First-principles data

Within r²SCAN, a Ga atom (bonded to 4 O; 3.22 Å from the defect) at interstitial H (charge -1; as a hydroxyl; nearest metals Ga at 2.4 Å, Ga at 2.6 Å, Zn at 2.6 Å, In at 2.7 Å and In at 2.8 Å) in amorphous oxide with a metal composition of In:Ga:Zn = 5:1:3 (remark: such values missed their lab check; a learned potential made the glass; it may ionize in a larger cell; metals trap two of the electrons, and in HSE06 such forms are almost never as stable as charge +1; includes a lasting rearrangement of the glass; the sign means little, as η is near 1) is found to have a C_Q (e²qQ/h) of ⁷¹Ga of -13.7 MHz and an electric field gradient asymmetry parameter of 0.98.
Within ωB97X-D3(BJ), an intermediate of the gas-phase reaction WCl5 + Si(OCH3)(OSiH3)3 → W(OSi(OSiH3)3)Cl4 + CH3Cl (doublet, whose only reacting bonds are the old W-Cl and the new W-O; second reactant: a molecular model of a methoxy group; surface modeled: silica) is found to have an entropy minus the summed entropies of the isolated reactants, all at 1 bar and 298 K of -177.4 J/(mol K), a Hirshfeld charge of the first reactant fragment of 0.13 e and a fragment spin population of reactant 1 of 0.01.
An O atom (bonded to 2 Ti at 2.05 to 2.14 Å and 2 Hf at 2.17 to 2.18 Å; 2.1 Å into the monoclinic HfO2(010) from the electrode's outer plane) in a stack of monoclinic HfO2(010) sandwiched between TiN(001) electrodes with an excess of 7.5 O atoms/nm² was studied in PBEsol ΔSCF on r²SCAN geometries (remark: atoms' shifts narrowly missed their lab check; one small model of the interface; the oxide's binding energies are probably too high), where its O 1s binding energy relative to the Fermi level, calibrated to one measured line equals 529.91 eV.
anatase TiO2 with 2 Sr for Ti and 2 O vacancies in 8 formula units (lowest arrangement found, stress-free, space group P-1, the ideal anatase cell's axes a ≤ b, single domain at 0 K and fixed strain) was studied in GGA-PBEsol (remark: the same calculation in r2SCAN+rVV10 missed its lab check; the anatase cell is probably only metastable; the anatase cell is partly reconstructed), where its smallest principal static dielectric constant εs,min equals 11.2, its median eigenvalue of the static permittivity tensor εs equals 14.9 and its largest eigenvalue of the static dielectric tensor equals 17.8.
tetragonal (P42/nmc) Hf0.25Zr0.75O2 with Ba on 6.25% of the cation sites and compensating vacancies on 3.12% of the O sites (stress-free, one quasi-random Zr23Hf7Ba2O62 cell) was studied in r²SCAN+rVV10 (remark: not checked against measurements; the tetragonal cell is distorted, and is tetragonal only on average), where its calculated Eg (counting any defect levels) equals 4.45 eV.
Within r²SCAN, boron-doped Si3Ge (P-4m2) containing 1.9×10²⁰ cm⁻³ of substitutional B_Ge (1.56% of that sublattice) (neutral dopants arranged periodically in an ordered alloy, fixed undoped r2SCAN cell, without spin-orbit interaction) (remark: the same calculation in HSE06 missed its lab check) is found to have a calculated ΔEg (undoped host, same hole density, jellium background) of 0.004 eV, an optical effective mass for the same hole doping modelled by a uniform neutralising background instead of dopants of 0.315 m_0 and a ħω_p (unscreened, undoped host with jellium background, equal hole density) of 0.908 eV.
Within HSE06+rVV10 on r²SCAN+rVV10 geometries, single Au atom on free-standing monolayer 1H-WSe2 with a V_WSe3 vacancy complex (one W and three neighbouring Se, cut from the upper face) (remark: the same calculation in r2SCAN+rVV10 missed its lab check) is found to have a binding energy at the most stable site, relative to the free atom (positive = bound) of 3.46 eV, a relative energy of the permeation transition state (reference: isolated atom) of -3.08 eV, a ΔE_min (ref. adatom on pristine sheet) of -2.65 eV and a transition-state energy for passing through the sheet, relative to an adatom on the pristine sheet of -2.27 eV.
A full inhibitor layer of acetylacetone (enol) (bound by Hacac → C5H7O2* + ½ H2) on clean Co(0001) (surface cell area 1.47 nm², 2.7 molecules nm⁻²) was studied in r²SCAN+rVV10, where its maximum pinhole diameter after loss of the most weakly bound molecule equals 4.4 angstrom, its fraction of the surface shadowed by the molecules' van der Waals spheres equals 0.92, its widest opening diameter equals 1.2 angstrom and its mean height of the topmost atoms of the molecules above the surface equals 4.0 angstrom.